Computed values

DFT-HSE06 gives yttrium bismuth zirconium oxide (YBiZrO5) [R3m] a computed band gap of 4.23 eV. DFT-HSE06 gives NiBiPb6TlSi6O21 [P-1] a computed band gap of 4.06 eV. DFT-HSE06 gives Cu4TlRbCs2Ge4Se12 [P4cc] a computed band gap of 2.23 eV. r²SCAN+rVV10 gives Ta3Bi [P4/nmm] a computed band gap of 0.00 eV. OFR2 gives L10 NiFe [P4/mmm] a computed band gap of 0.00 eV. r²SCAN+rVV10 predicts that ordered OsTe0.75Se1.25 [P1] has a computed band gap of 0.07 eV. r²SCANh predicts that lead zirconium oxide (PbZrO3) [Amm2] has a computed band gap of 3.73 eV. DFT-HSE06 predicts that manganese gallium oxide (MnGaO3) [Pmma] has a computed band gap of 3.82 eV. DFT-HSE06 predicts that Ge3SiO8 [Immm] has a computed band gap of 4.47 eV. DFT-r2SCAN predicts that cesium niobium oxide (CsNbO3) [P-421c] has a computed band gap of 4.84 eV. DFT-r2SCAN gives Ga6ON5 [R3m] a computed band gap of 1.76 eV. Experiment gives ZnSiAs2 (I-42d) a band gap of 1.74 eV. G0W0 with spin-orbit coupling gives ZnSiAs2 [P-42c] a computed band gap of 1.04 eV.